{"formula": "NaLi2CoF6", "sg": "P1, #1", "xc": "r²SCAN+U", "formation energy [eV per atom]": -2.7}
{"formula": "CsIn2NpCl6", "sg": "R3, #146", "xc": "r²SCAN+rVV10", "formation energy [eV per atom]": -1.8}
{"formula": "C18H10Cl8CuF4N2S2", "sg": "P-1, #2", "xc": "r²SCAN+rVV10", "formation energy [eV per atom]": -0.3}
{"formula": "BaCuCr2O8", "sg": "P-1, #2", "xc": "r²SCAN+U", "formation energy [eV per atom]": -1.9}
{"formula": "InBi2", "sg": "I4/mmm, #139", "xc": "r²SCAN+rVV10", "formation energy [eV per atom]": 0.1}
{"formula": "gamma-CuTi-type ZrAg", "xc": "DFT (r2SCAN)", "formation energy [eV per atom]": -0.1}
{"formula": "C14H15BrN2O", "sg": "P-1", "xc": "r²SCAN+rVV10", "formation energy [eV per atom]": -0.1}
{"formula": "CaY3Co", "sg": "Pm-3m, #221", "xc": "DFT (r2SCAN)", "formation energy [eV per atom]": 0.0}
{"formula": "V3FeCo4", "sg": "Amm2, #38", "xc": "DFT (r2SCAN)", "formation energy [eV per atom]": 0.0}
{"formula": "Tl4Dy3BiS8", "sg": "R-3m, #166", "xc": "r²SCAN+rVV10", "formation energy [eV per atom]": -1.4}
{"formula": "MgHfPdCu", "sg": "F-43m, #216", "xc": "DFT (r2SCAN)", "formation energy [eV per atom]": -0.4}
{"formula": "OsO(PO4)", "sg": "C2/c, #15", "xc": "DFT (r2SCAN)", "formation energy [eV per atom]": -1.7}